Computed values

Compound & Space group & Case & Method & Remark & Result \\
\hline
melt-quenched amorphous InGaZnO4 (quench rate 3 K/ps) & - & O atom (bonded to 1 In, 2 Ga and 1 Zn; 3.54 Å from the defect) at interstitial H (charge -1; as H on metal; nearest metals Zn at 1.8 Å, In at 1.9 Å, Zn at 2.5 Å, In at 3.4 Å and Zn at 3.5 Å) & LAK on r²SCAN geometries & such values missed their lab check; a learned potential made the glass; usually not the lowest form at this charge; includes a lasting rearrangement of the glass & NQCC C_Q for ¹⁷O -1.55 MHz \\
the reaction CH3C(CH3)NH* → CH3C(CH3)N* + H* on Si-terminated TaSi2(10-12) & - & - & RPBE//rev-vdW-DF2 & not checked against measurements & reaction energy at infinite separation of the adsorbed species -0.51 eV \\
hydroxylated monoclinic ZrO2(-111), with 4.5 bridging OH per nm² & - & reaction O-H* + HfCp(OMe)3 → O-Hf(OMe)3* + CpH (HfCp(OMe)3 = (cyclopentadienyl)trimethoxohafnium), 1.33 nm² cell & ωB97M-V//r²SCAN+rVV10 & r2SCAN+rVV10 missed its lab check on barriers; includes a rearrangement of the surface & energy barrier with respect to the adsorbed state 1.13 eV \\
wurtzite GaN with B on 16.7% of the cation sites & - & (0001) film at +3% biaxial strain, one quasi-random Ga40B8N48 cell & r²SCAN+rVV10 & not checked against measurements & a-axis length 3.162 Å; unit-cell edge c 4.949 Å \\
NH3 on the fully Si–H terminated Si(110) surface & - & molecular adsorbate, areal density 0.80 nm⁻² & CCSD(T)-corrected RPA+rSE//r²SCAN+rVV10 & not checked against measurements & binding energy to the surface (negative if bound) -0.15 eV \\
a-Si3N4 with an areal density of 4.3 per nm² for NH2 and 4.3 per nm² for NH & - & reaction N-H* + Ru(EtCp)(NC4H4) → N-Ru(EtCp)* + pyrrole (Ru(EtCp)(NC4H4) = (ethylcyclopentadienyl)(pyrrolyl)ruthenium), cell footprint 1.16 nm², gas pressure set to 10 Pa & transition-state theory on optB88-vdW//r²SCAN+rVV10 & r2SCAN+rVV10 missed its lab check on sticking probabilities; its edge-sharing tetrahedra may be unusually reactive; one patch of a glass that a learned potential made; the slab has a lower form & Arrhenius activation energy referenced to the adsorbed state at 250 °C 1.07 eV; log10 of the surface reaction rate constant relative to the adsorbed state, k in s⁻¹, T = 250 °C 1.9; log10 of the backward rate constant (s⁻¹) at 250 °C 13.0; log10 γ (γ = reaction probability per collision) at 250 °C -11.9 \\
reaction Ru(PhEt)(chd)(g) + 5 CH3CH2OH(g) → Ru(s) + 5 CH3CHO(g) + 7 C2H4(g) & - & PhEt: ethylbenzene, chd: 1,3-cyclohexadiene & optB88-vdW//rev-vdW-DF2 & this method missed its lab check, putting depositions too far uphill & reaction energy (electronic) 5.60 eV; thermodynamic driving force as ΔG of reaction at 200 °C, each gas at 1 bar -0.32 eV; thermodynamic driving force as ΔG of reaction at 300 °C, each gas at 1 bar -1.38 eV; thermodynamic driving force as ΔG of reaction at 400 °C, each gas at 1 bar -2.43 eV \\
reaction MoCp(CO)(NO)* → Mo(CO)(NO)* + (Cp)* on Mo(321) & - & - & harmonic transition-state theory on r²SCAN+rVV10//rev-vdW-DF2 & the same calculation in rev-vdW-DF2 missed its lab check on barriers; the barrier may be too low, as DFT didn't follow the whole path; the saddle is mainly another motion than the bond's breaking & log₁₀ of the forward rate constant kf (s⁻¹) at 200 °C 12.1; log₁₀ of the forward rate constant kf (s⁻¹) at 300 °C 12.2; log₁₀ of the forward rate constant kf (s⁻¹) at 400 °C 12.3; base-10 logarithm of the per-site reverse rate constant in s⁻¹ at 300 °C and unit coverages 5.9 \\
Ru in place of one Ni atom 4.0 Å below the ferromagnetic Ni(111) surface & - & - & RPBE on rescaled rev-vdW-DF2 geometries & the same calculation in rev-vdW-DF2 missed its lab check on pure metals & E_sub (Ru from Ru(s), Ni to FM Ni(s)) 0.45 eV \\
scission of CHOH* into HCO* and H* on Si-terminated MnP-type RhSi(011) (cell axes ordered b < a < c) & - & - & r²SCAN+rVV10//rev-vdW-DF2 & not checked against measurements & reaction energy at infinite separation of the adsorbed species -0.45 eV \\
the gas-phase dissociative ionization e⁻ + GeCl2(OH)2 → GeCl2(OH) + OH⁺ + 2 e⁻ & - & - & r²SCAN-D4//ωB97X-D3(BJ) & not checked against measurements & minimum energy thermochemically required for the reaction at 0 K 17.05 eV \\
amorphous Al2O3 film surface with an areal OH density of 7.2/nm² & - & reaction Mo(C6H6)2 → Mo(C6H6)* + C6H6, simulation cell cross-section 1.11 nm² & HSE06-D3(BJ)//r²SCAN+rVV10 & r2SCAN+rVV10 missed its lab check on barriers; a higher saddle may lie on the way; a lower path may exist; a structure isn't fully relaxed; one patch of a glass that a learned potential made; the slab has a lower form & transition-state energy relative to the separated reactants 0.81 eV \\
MoSi2 & I4/mmm & randomly placed Si vacancies, 5.8 per 100 lattice sites, or 9% of the Si sites & r²SCAN on PBEsol geometries & - & DOS at EF 0.43 states/(eV atom) \\
Ru2P & Pnma & - & rev-vdW-DF2 & has imaginary modes & highest phonon wavenumber, LO-TO splitting not included 447 cm-1; zero-point vibrational energy (ZPVE) 0.042 eV/atom; lattice vibrational entropy at T = 298 K per mol of formula units 84.3 J/(mol K) \\
amorphous InGaZnO_x (In/Ga/Zn molar ratio 1/3/6) & - & O atom (bonded to 1 In and 3 Zn; 3.16 Å from the defect) at an O vacancy (charge 0; the missing O was bonded to 1 In and 2 Zn; nearest metals Zn at 1.6 Å, Zn at 1.7 Å, In at 1.9 Å, Zn at 3.0 Å and Zn at 3.0 Å) & HSE06 on r²SCAN geometries & such values missed their lab check; a learned potential made the glass & NQCC C_Q for ¹⁷O 1.59 MHz \\
(111) face of bare copper & - & ordered monolayer of the carboxylic acid C9H18O2 (R-COOH → RCOO* + ½ H2, R = octyl), grafting density 3.64 molecules/nm², 1 per simulation cell & rev-vdW-DF2 & this kind of calculation missed its lab check; such changes were mostly too negative & coating-induced work function change -0.96 eV \\